DFT results

Co3Si [I-4]
functional: DFT (r2SCAN)
V/N: 10.9 Å^3/atom

lanthanum manganese aluminum boride LaMn2Al2B [P4/mmm]
functional: DFT (r2SCAN)
V/N: 17.0 Å^3/atom

Cu2NiWS5 [P-3m1]
functional: r2SCAN+rVV10
V/N: 16.0 Å^3/atom

Sc2Si5Sb3 [R3m]
functional: r2SCAN+rVV10
V/N: 23.4 Å^3/atom